First-principles data

amorphous SiO₂ with 4.1 OH/nm², reaction O-H* + HfCl4 → O-HfCl3* + HCl at a full inhibitor layer of methanesulfonic acid (bound by MeSO3H + OH* → CH3SO3* + H2O; 3.4 per nm²), less one molecule per cell,, surface cell area 1.45 nm² by r2SCAN+rVV10 (remark: one patch of a glass that a learned potential made; the slab has a lower form) => dTS(H–Cl), reacting atoms 1.37 Å, dTS(Hf–O), reacting atoms 2.11 Å, dTS(O–H), reacting atoms 1.54 Å, dTS(Hf–Cl), reacting atoms 2.71 Å